Calculated properties

Q: What does PET-OMat-S (machine-learned potential) give for trigonal Sn₂Co₄Cr₃ (P-3m1) (remark: not the ground state)?
A: The bulk modulus B0 is 159 GPa.

Task: estimate the PBEsol result for trigonal Ga₂AlAs₂Bi (P3m1) (lattice parameters set to Ga₂AlAs₂Sb values).
Answer: bulk modulus B0 66 GPa

Task: estimate the PET-OMat-S (machine-learned potential) result for hexagonal HfPt₆Ge₄ (P-6m2).
Answer: bulk modulus B0 154 GPa

Q: What does PBEsol give for cubic BiInAg₄ (F-43m)?
A: The bulk modulus B0 is 87 GPa.

Q: What does r2SCAN give for monoclinic GaCsSe₂ (C2/c)?
A: The bulk modulus B0 is 14 GPa.

Task: estimate the MACE-MPA-0 (machine-learned potential) result for Ba2BiAsO6 (R-3) (on the lattice of Ba2BiSbO6).
Answer: bulk modulus B0 79 GPa

Task: estimate the Stillinger-Weber (force field) result for hexagonal HgSe (P6₃mc) (lattice parameters set to HgS values).
Answer: bulk modulus B0 72 GPa
In experiments on unstrained HgSe (zincblende, F-43m), the bulk modulus is 50 GPa.

Task: estimate the PET-OMAD-S (machine-learned potential) result for monoclinic In₂B₄AsPSb₄ (Cm).
Answer: bulk modulus B0 54 GPa